Computed values

PBEsol gives ordered Sn$_{0.5}$Ge$_{0.5}$SeTe in P1 a theoretical density of 5.300 g cm⁻³, a mean NN distance of 2.485 Å, an a-axis lattice constant of 5.847 Å, a lattice parameter b of 6.093 Å, a c-axis length of 6.749 Å and an average distance d$_{avg}$ from Ge to the 4 nearest atoms of 2.487 Å.

HSE06 gives the (100) surface of LaYBi in I4/mmm (8.9 Å film) an electron work function of 3.09 eV.

SG4 predicts that the (11-20) surface of VWTaC3 in P3m1 (4.6 Å film) (remark: doubtful: it includes the strain energy of another functional's geometry) has an E$_{surf}$ of 3.35 J/m2.

PBEsol predicts that Rh$_{2}$Pd in I4/mmm has an electronic density of states near the Fermi level (within about 0.4 eV) of 1.596 states/eV per atom.

LDA+SOC predicts that Li incorporated on the Cu sublattice (LiCu) (site 5 of 6) in CoCu$_{6}$Al$_{3}$ in P3m1 (16.7% Li) has an electronic density of states near the Fermi level (within about 0.4 eV) of 0.472 states/eV per atom, a total spin magnetic moment of the cell of 0.849 μ_B, a largest on-site spin moment of 0.843 μ_B and a magnitude of the largest atomic orbital magnetic moment of 0.075 μ_B.

HSE06 gives the (100) surface of BaMgS$_{2}$ in Pnma (7.1 Å film) an electron affinity χ of 3.12 eV.

r2SCAN gives GaAlS$_{3}$ in Cmc2$_{1}$ a theoretical E$_{g}$ (direct) of 3.146 eV.

r2SCAN predicts that Cu incorporated on the Sn sublattice (CuSn) in SnZrCl$_{6}$ in R$\bar{3}$ (1 in 4) has a total spin magnetic moment of the cell of 1 μ_B and a largest on-site spin moment of 0.576 μ_B.